{"formula": "AlIrI2Br4", "sg": "No. 2", "xc": "r²SCAN+rVV10", "bulk modulus B [GPa]": 11}
{"formula": "RuP2O6", "sg": "No. 15", "xc": "HSE06", "calculated minimum vertical gap between the valence and conduction bands [eV]": 3.62, "calculated electronic band gap E_g with SOC included [eV]": 3.57}